DFT results

Compound, Symmetry, Case, Functional, Result
soda ash, #12, +1% biaxial strain parallel to (010), r2SCAN, largest Na–ligand distance in the first coordination shell 3.199 Å; out-of-plane strain normal to (010) -0.533 %
ZrNa4CO6, #5, +1.5% biaxial strain parallel to (010), PBE, largest Na–ligand distance in the first coordination shell 2.510 Å; out-of-plane strain normal to (010) -1.830 %
Ag2Na3F5, #71, +1% uniaxial deformation along [001], PBE, largest Na–ligand distance in the first coordination shell 2.434 Å; mean strain normal to the load axis -0.371 %
Ag5Ir5YNa, #35, -, PBEsol, largest Na–ligand distance in the first coordination shell 2.934 Å
Na6Cl5Br, #65, -1.5% biaxial strain parallel to (010), PBE, largest Na–ligand distance in the first coordination shell 2.982 Å; out-of-plane strain normal to (010) 0.753 %
Na2Bi2S3Se, Imm2, -1.2% uniaxial strain along [010], PBE, largest Na–ligand distance in the first coordination shell 3.192 Å; mean strain normal to the load axis 0.227 %
Na5H7Se4O18, #2, +2.4% biaxial strain parallel to (010), r2SCAN, largest Na–ligand distance in the first coordination shell 2.919 Å; out-of-plane strain normal to (010) -1.657 %
Na2Si2Se5, #63, -0.75% biaxial strain parallel to (100), PBEsol, largest Na–ligand distance in the first coordination shell 3.129 Å; out-of-plane strain normal to (100) 0.634 %
disodium tellurite, #28, -0.75% uniaxial deformation along [100], PBEsol, largest Na–ligand distance in the first coordination shell 2.488 Å; mean strain normal to the load axis 0.189 %
NaLaTi2O6, Amm2, -1.2% biaxial strain in the (010) plane, PBEsol, largest Na–ligand distance in the first coordination shell 2.819 Å; out-of-plane strain normal to (010) 0.925 %
LiNa5S6, #38, P = 0.5 GPa, PBE, largest Na–ligand distance in the first coordination shell 2.950 Å; volumetric strain -1.790 %
Na4TeO5, P-1, -, PBE, largest Na–ligand distance in the first coordination shell 2.701 Å
Ti2LuNaO6, #38, P = 2.5 GPa, PBE, largest Na–ligand distance in the first coordination shell 2.724 Å; volumetric strain -2.123 %
NaFeF3, Cmcm, +1.5% biaxial strain in the (010) plane, PBE, largest Na–ligand distance in the first coordination shell 2.625 Å